First-principles data

[r2SCAN on r2SCAN+rVV10 geometries] substrate-free Hf0.5Zr0.5O2 film 6 cation layers thick, cut parallel to the (101) plane of the tetragonal P42/nmc crystal, indexed on a 3.6 × 3.6 × 5.2 Å cell, Hf and Zr in alternate planes, with 2 H2O taken up on each face, doped with 1 Sr for Hf and 1 O vacancy per 45 Å² cell, dopants in the second cation layer at the face with the higher vacuum level before doping (remark: the same calculation in r2SCAN+rVV10 missed its lab check; includes a lasting rearrangement of the host): segregation energy from the film's middle (negative if favorable) = -0.441 eV per Sr
[r2SCAN on r2SCAN+rVV10 geometries] substrate-free ZrO2 film 6 cation layers thick, cut parallel to the (101) plane of the tetragonal P42/nmc crystal, indexed on a 3.6 × 3.6 × 5.2 Å cell, with 2 H2O taken up on each face, doped with 1 Sr for Zr and 1 O vacancy per 45 Å² cell, dopants in the second cation layer (remark: the same calculation in r2SCAN+rVV10 missed its lab check; includes a lasting rearrangement of the host; includes a rearrangement of a face with the dopants in the middle): segregation energy from the film's middle (negative if favorable) = -0.652 eV per Sr